A surface O atom (bonded to 3 Cu, and to Si of the adsorbate; level with the adsorbate-free surface's top heavy atom) beside reacted SiH2Cl2 (split into ClH2Si (on Cu and O) and Cl (on Cu)) on bare Cu2O(111) (coverage 0.81 per nm²) was studied in r2SCAN+rVV10 (remark: another termination may be more stable; the surface is metastable, as it has a lower form; includes a rearrangement of the slab; other products may be lower), where its shortest bond length O-Cu equals 1.89 Å, its longest bond length O-Cu equals 2.03 Å and its bond length O-Si (to the adsorbate) equals 1.64 Å.